DFT results

We ran r2SCAN+rVV10 with HSE06 band edges on cubic CaS(100) grown on tetragonal NdOCl(001) (remark: 4f levels left out) and found that its valence band discontinuity ΔEv (positive if higher in CaS) is 2.00 eV and its conduction band discontinuity ΔEc (positive if higher in CaS) is -0.540 eV.

When a cubic RbCaF3(100)/cubic SnF3(100) stack is calculated with r2SCAN+rVV10, the work of separation is 0.563 J/m^2, the minimum interfacial distance is 2.21 Å and the potential step due to the interface dipole is -3.22 eV.

We ran a dielectric-dependent hybrid+SOC on the junction between β-Ga2O3 and β-AlGaO3 on β-AlGaO3(−201) and found that its conduction band discontinuity ΔEc (positive if higher in β-AlGaO3) is 0.870 eV, its calculated Eg(β-Ga2O3) is 5.24 eV and its calculated Eg(β-AlGaO3) is 6.33 eV.

When Al5WO9 (P-3, No. 147) is calculated with r²SCAN (remark: the crystal is unstable), the −ΔE_rxn with solid Ni is 0.85 eV per Ni atom.

We ran r2SCAN+rVV10 with HSE06 band edges on Fm-3m BaF2(110) on Fm-3m Mg2Si(110), fit 3 and found that its valence band discontinuity ΔEv (positive if higher in BaF2) is -6.69 eV and its conduction band discontinuity ΔEc (positive if higher in BaF2) is 1.60 eV.

When HoPtBe (Pnma, No. 62) is calculated with r²SCAN, the mass density is 12.04 g cm⁻³ and the DOS at the Fermi level is 0.457 per eV per atom.

We ran r2SCAN+rVV10 on a cubic Mo(100)/cubic MgO(100) stack and found that its minimum interfacial distance is 2.39 Å and its potential step due to the interface dipole is 1.96 eV.

When Sr3Ta4O12 (Im-3, No. 204) is calculated with r²SCAN, the misfit strain for the best simple symmetry-preserving match to SrTiO3(111) is 2.2 %.

We ran r2SCAN with HSE06 band edges on the interface between Pt and InGaAs2(110) (remark: this method failed a lab check: a barrier's change between two contacts on one III–V crystal; this method failed a lab check: a barrier's change between two nitrides or other such compounds on Si or Ge) and found that its n-type SBH is 0.102 eV and its p-type SBH is 0.417 eV.

When a cubic SrTiO3(110)/monoclinic TiS3(001) stack, lattice match 2 is calculated with r2SCAN+rVV10, the work of separation is 0.321 J/m^2, the minimum interfacial distance is 2.77 Å and the potential step due to the interface dipole is 0.0814 eV.

When a hexagonal WC(11-20)/hexagonal Zr2InN(0001) stack is calculated with r2SCAN+rVV10, the work of separation is 4.97 J/m^2, the minimum interfacial distance is 2.19 Å and the Φ(WC) − Φ(Zr2InN) is 0.171 eV.

When Ia-3 Dy2O3(110) on Pnnm RuSb2(110) is calculated with r2SCAN+rVV10 with HSE06 band edges (remark: 4f levels left out), the valence band discontinuity ΔEv (positive if higher in Dy2O3) is -2.82 eV and the conduction band discontinuity ΔEc (positive if higher in Dy2O3) is 2.15 eV.

When I4/mcm Ta2Ni(101) on P63mc AlN(10-10) is calculated with r2SCAN+rVV10, the minimum interfacial distance is 2.00 Å and the potential step due to the interface dipole is 0.862 eV.

We ran r2SCAN+rVV10 on a cubic SrTiO3(110)/monoclinic GdTaO4(001) stack and found that its work of separation is 1.67 J/m^2, its minimum interfacial distance is 2.06 Å and its potential step due to the interface dipole is -0.453 eV.

We ran r2SCAN+rVV10 on P4/mmm BaNb4O6(001) on Fm-3m CaO(100) and found that its minimum interfacial distance is 2.24 Å and its potential step due to the interface dipole is 1.18 eV.

We ran r2SCAN+rVV10 with HSE06 band edges on cubic LiCl(100) grown on trigonal MgBe2N2(0001) and found that its valence band discontinuity ΔEv (positive if higher in LiCl) is -2.85 eV and its conduction band discontinuity ΔEc (positive if higher in LiCl) is -0.383 eV.